Simulation summary

- gaseous GaH3(PMe3), name: trihydrido(trimethylphosphine)gallium: binary-encounter-Bethe (BEB) theory on G0W0 levels//ωB97X-D3(BJ) (remark: not checked against measurements) Maxwellian electron-impact ionization rate coefficient at T_e = 2 eV 5.4e-16 m³/s, Maxwellian electron-impact ionization rate coefficient at T_e = 3 eV 4.1e-15 m³/s, Maxwellian electron-impact ionization rate coefficient at T_e = 5 eV 2.6e-14 m³/s, Maxwellian electron-impact ionization rate coefficient at T_e = 10 eV 1.3e-13 m³/s